Computed values

formula & space group & case & functional & remark & result \\
\hline
CuO & P42/mmc & neutral Cu vacancy, under +1.5% of biaxial strain in the (001) plane, 32-atom cell & WC & - & near-Fermi-level density of states (DOS, window half-width ≈ 0.4 eV) 0.520 states/eV per atom \\
PdNiSn2 & P4mm & - & GGA-PBEsol & - & near-Fermi-level density of states (DOS, window half-width ≈ 0.4 eV) 0.374 states/eV per atom \\
trigonal Sn$_4$TaS$_7$Se$_3$ & P3m1 & Ga substituting for Sn (Ga$_{\mathrm{Sn}}$) (site 3 of 4), sublattice concentration 1/12 & DFT-LDA & - & near-Fermi-level density of states (DOS, window half-width ≈ 0.4 eV) 0.229 states/eV per atom \\
orthorhombic Ni$_5$Pt$_3$ & Cmmm & - & r²SCAN+rVV10 & - & near-Fermi-level density of states (DOS, window half-width ≈ 0.4 eV) 1.101 states/eV per atom; spin polarization near the Fermi level -66.69 %; maximum local spin moment 0.934 μB \\
orthorhombic GaZn$_5$Mn$_2$ & Pbam & - & GGA-PBEsol & - & near-Fermi-level density of states (DOS, window half-width ≈ 0.4 eV) 0.461 states/eV per atom; spin polarization near the Fermi level -8.84 %; maximum local spin moment 2.693 μB \\
Ni5Al3 & Cmmm & As substituting for Al (next to 4 Al and 8 Ni), 1 in 12 & GGA-PBEsol & - & near-Fermi-level density of states (DOS, window half-width ≈ 0.4 eV) 0.498 states/eV per atom \\
trigonal AlGaBa & P3m1 & neutral native Ba interstitial (Ba$_{\mathrm{i}}$), supercell of 54 atoms & r²SCAN+SOC & - & near-Fermi-level density of states (DOS, window half-width ≈ 0.4 eV) 0.587 states/eV per atom \\
cubic InZr$_7$ & Fm-3m & neutral native Zr interstitial (Zr$_{\mathrm{i}}$), supercell of 32 atoms & OFR2 & - & near-Fermi-level density of states (DOS, window half-width ≈ 0.4 eV) 1.261 states/eV per atom \\
orthorhombic SnLa$_5$Ge$_2$ & Fmmm & neutral vacant Ge site (Va$_{\mathrm{Ge}}$), supercell of 32 atoms & GGA-PBEsol & doubtful: this method may have relaxed the cell to another structure than the given one & near-Fermi-level density of states (DOS, window half-width ≈ 0.4 eV) 1.226 states/eV per atom \\
rhombohedral Sc$_2$SbS & R-3m & - & HSE06 hybrid DFT & - & near-Fermi-level density of states (DOS, window half-width ≈ 0.4 eV) 0.361 states/eV per atom \\
trigonal Mo$_3$NbSSe$_7$ & P3m1 & neutral interstitial Cu atom (Cu$_{\mathrm{i}}$), supercell of 36 atoms & r²SCAN+rVV10 & - & near-Fermi-level density of states (DOS, window half-width ≈ 0.4 eV) 0.267 states/eV per atom \\
Ag2Sn & P-62m & Zn substituting for Ag (13-fold site), 1 in 18 & HSE06 hybrid DFT & - & near-Fermi-level density of states (DOS, window half-width ≈ 0.4 eV) 0.271 states/eV per atom \\
rhombohedral Ti$_2$SbTe$_2$ & R-3m & neutral vacant Te site (Va$_{\mathrm{Te}}$), supercell of 35 atoms & HSE06+D3(BJ) & - & near-Fermi-level density of states (DOS, window half-width ≈ 0.4 eV) 0.550 states/eV per atom \\
hexagonal Cu$_2$Ta & P6/mmm & Hf substituting for Ta (Hf$_{\mathrm{Ta}}$), sublattice concentration 1/12 & SG4 & - & near-Fermi-level density of states (DOS, window half-width ≈ 0.4 eV) 0.316 states/eV per atom \\
NbIr & Pmma & - & HSE06 hybrid DFT & - & near-Fermi-level density of states (DOS, window half-width ≈ 0.4 eV) 0.695 states/eV per atom \\
monoclinic Cu$_7$Ag & P2/m & neutral vacant Ag site (Va$_{\mathrm{Ag}}$), supercell of 32 atoms & optPBE-vdW & - & near-Fermi-level density of states (DOS, window half-width ≈ 0.4 eV) 0.289 states/eV per atom \\
Sn$_3$NbS$_8$ & - & isolated sheet & HSE06 hybrid DFT & - & near-Fermi-level density of states (DOS, window half-width ≈ 0.4 eV) 0.137 states/eV per atom \\
rhombohedral Y$_3$N$_2$ & R-3m & - & r²SCAN-L & - & near-Fermi-level density of states (DOS, window half-width ≈ 0.4 eV) 0.611 states/eV per atom \\
trigonal VNb$_2$HfN$_4$ & P3m1 & neutral antisite Nb on the vanadium sublattice (Nb$_{\mathrm{V}}$), supercell of 32 atoms & MS-PBEl & - & near-Fermi-level density of states (DOS, window half-width ≈ 0.4 eV) 0.275 states/eV per atom \\
monoclinic Na$_3$B$_{20}$ & P2/m & - & HSE06 hybrid DFT & - & near-Fermi-level density of states (DOS, window half-width ≈ 0.4 eV) 0.068 states/eV per atom \\
Hf3FeN & Cmcm & - & SCAN+rVV10 & - & near-Fermi-level density of states (DOS, window half-width ≈ 0.4 eV) 0.586 states/eV per atom \\
tetragonal SnAuSb$_2$ & I-42d & neutral vacant Sb site (Va$_{\mathrm{Sb}}$), supercell of 32 atoms & r2SCAN meta-GGA & - & near-Fermi-level density of states (DOS, window half-width ≈ 0.4 eV) 0.487 states/eV per atom \\
tetragonal Rh$_2$LaCa & P4/mmm & neutral antisite Rh on the La sublattice (Rh$_{\mathrm{La}}$), supercell of 32 atoms & r²SCAN+SOC & - & near-Fermi-level density of states (DOS, window half-width ≈ 0.4 eV) 0.550 states/eV per atom \\
monoclinic Ga$_2$V$_2$Nb & C2/m & neutral vacant Nb site (Va$_{\mathrm{Nb}}$), supercell of 30 atoms & TASK & - & near-Fermi-level density of states (DOS, window half-width ≈ 0.4 eV) 0.602 states/eV per atom \\
tetragonal FeMnMg$_6$O$_8$ & P4/mmm & - & r²SCAN+rVV10 & doubtful: the run may have ended in a false, metastable or unconverged electronic or spin state & near-Fermi-level density of states (DOS, window half-width ≈ 0.4 eV) 0.164 states/eV per atom \\
Sc4Pd2NiZn & R-3m & - & r2SCAN meta-GGA & - & near-Fermi-level density of states (DOS, window half-width ≈ 0.4 eV) 0.666 states/eV per atom \\
tetragonal RhMo$_2$Ti$_2$ & I4/mmm & Hf substituting for Mo (Hf$_{\mathrm{Mo}}$), sublattice concentration 1/10 & MN15-L & - & near-Fermi-level density of states (DOS, window half-width ≈ 0.4 eV) 0.555 states/eV per atom \\
Sr2IrCu3Ga4 & P-4m2 & neutral Sr vacancy, 30-atom cell & N12 & - & near-Fermi-level density of states (DOS, window half-width ≈ 0.4 eV) 0.525 states/eV per atom \\
orthorhombic Cd$_4$Ca$_3$ & Immm & - & BEEF-vdW & - & near-Fermi-level density of states (DOS, window half-width ≈ 0.4 eV) 0.696 states/eV per atom \\
orthorhombic ZnRu$_2$La$_5$ & Fmmm & - & GGA-PBEsol & - & near-Fermi-level density of states (DOS, window half-width ≈ 0.4 eV) 0.972 states/eV per atom \\
orthorhombic Cu$_4$AuAgI$_4$Br$_4$ & Imm2 & - & GGA-PBEsol & - & near-Fermi-level density of states (DOS, window half-width ≈ 0.4 eV) 0.753 states/eV per atom; energy of mixing ΔE$_{mix}$ (reference states: AgCu$_2$I$_2$Br$_2$ and AuCu$_2$I$_2$Br$_2$, both in space group Cmm2) -0.217 meV per atom \\
antiperovskite TlCa$_3$N & - & neutral native Ca interstitial (Ca$_{\mathrm{i}}$), supercell of 40 atoms & MVS & - & near-Fermi-level density of states (DOS, window half-width ≈ 0.4 eV) 0.565 states/eV per atom \\